Compound	Symmetry	Functional	Remark	Formation energy [eV/atom]
Ti$_{3}$P$_{2}$Se$_{3}$	P$\bar{6}$2m	r2SCAN	doubtful: it includes the strain energy of another functional's geometry	-0.79
TiWSi$_{2}$	Pmm2	PET-MAD-S 1.6 (machine-learned potential)	-	-0.25
InGaCdO4	R3m	revPBE	doubtful: it includes the strain energy of another functional's geometry	-1.36
PbZnCu$_{2}$S$_{4}$	I$\bar{4}$2m	PET-OMAD-S (machine-learned potential)	-	-0.38